Calculations on Ga$_{24}$Ge$_5$SiO$_{48}$ [P2/m, No. 10] with r2SCANh yield a theoretical band gap of 4.11 eV.
With the study of adsorption in HSE06 (starting from r2SCAN+rVV10's structures), we obtain for a (1 0 0)-oriented surface of Ag$_2$SnSe$_2$S [Cmc2$_1$, No. 36] an adsorption energy of H by HSE06 of 0.98 eV.